Simulation summary

TaMo (Cmmm), (110) surface / r²SCAN / γ_surf: 3.2 J m⁻²
(101̄7)-oriented PbSrS₂ surface (R3̄m) / r²SCAN / γ_surf: 0.4 J m⁻²
(103)-oriented AgHf₂ surface (I4/mcm) / r²SCAN+rVV10 / γ_surf: 1.8 J m⁻²
Ti3N2 (Immm), (103) surface / r²SCAN / γ_surf: 1.8 J m⁻²
(100)-oriented SnZnK₂Se₄ surface (I4̄2m) / r²SCAN / γ_surf: 0.2 J m⁻²
Hf4AlC3 (P63/mmc), (10-10) surface / r²SCAN / γ_surf: 2.1 J m⁻²
(101̄4)-oriented Sn₃TiNd₄O₁₄ surface (R3̄m) / r²SCAN / γ_surf: 1.4 J m⁻²
(103)-oriented tetragonal Pt₂LaGe₂ surface / r²SCAN+rVV10 / γ_surf: 1.4 J m⁻²
(210)-oriented BeRh₂Ti surface (Fm3̄m) / r²SCAN / γ_surf: 2.7 J m⁻²
(001)-oriented Rh₇BiBa₈F₄₀ surface (P1̄) / r²SCAN (remark: may be polar) / γ_surf: 0.7 J m⁻²
(100)-oriented MgTh₂Ge₂ surface (P4/mbm) / r²SCAN / γ_surf: 1.0 J m⁻²
(112)-oriented Al₉Ir₂La surface (I4₁/amd) / r²SCAN / γ_surf: 1.2 J m⁻²
(021)-oriented Al₄Gd₄O₁₁ surface (Pm) / r²SCAN / γ_surf: 1.6 J m⁻²
Ga4SbAs3 (P-43m), (100) surface / r²SCAN+rVV10 / γ_surf: 1.0 J m⁻²
(213̄1)-oriented MnZnCa₃O₆ surface (R3̄c) / r²SCAN / γ_surf: 1.4 J m⁻²
(110)-oriented BeHg₃S₄ surface (I4̄2m) / r²SCAN+rVV10 / γ_surf: 0.5 J m⁻²
InAsTe3 (Cmc21), (010) surface / r²SCAN+rVV10 / γ_surf: 0.1 J m⁻²
(201)-oriented ZnTi₆Sb surface (Pm3̄) / GGA-PBEsol / γ_surf: 1.9 J m⁻²
(001)-oriented ZnAuLaP₂ surface (Cm) / r²SCAN / γ_surf: 0.6 J m⁻²
Zn2Sn2As3P (C2), (310) surface / r²SCAN / γ_surf: 0.8 J m⁻²
(010)-oriented orthorhombic PbSrO₃ surface (Pnma) / r²SCAN+rVV10 / γ_surf: 1.2 J m⁻²
(013)-oriented Pd₂Nb surface (Immm) / r²SCAN / γ_surf: 2.1 J m⁻²
CuBi (Pmma), (001) surface / r²SCAN+rVV10 / γ_surf: 0.2 J m⁻²
(110)-oriented Mo₅Ta₄Hf surface (P4/mmm) / r²SCAN / γ_surf: 2.7 J m⁻²
(101̄)-oriented P₄Se₄ surface (P2₁/c) / r²SCAN+rVV10 / γ_surf: 0.2 J m⁻²
(111)-oriented full-Heusler Ga₂RhLi surface / r²SCAN / γ_surf: 1.0 J m⁻²
(100)-oriented Ga₂MgGeN₄ surface (Pmn2₁) / r²SCAN+rVV10 / γ_surf: 2.1 J m⁻²
(011̄2)-oriented PtRh surface (R3̄m) / r²SCAN / γ_surf: 1.9 J m⁻²
(101)-oriented NiCoZr surface (Imma) / r²SCAN / γ_surf: 2.2 J m⁻²
(101̄)-oriented Sn₅Ti₃S₁₂ surface (Pm) / r²SCAN+rVV10 (remark: may be polar) / γ_surf: 0.3 J m⁻²
(110)-oriented FeMo₂₄W₇ surface (Fm3̄m) / r²SCAN / γ_surf: 3.1 J m⁻²
Zn6VO4(PO4)3 (P1), (001) surface / r²SCAN / γ_surf: 0.7 J m⁻²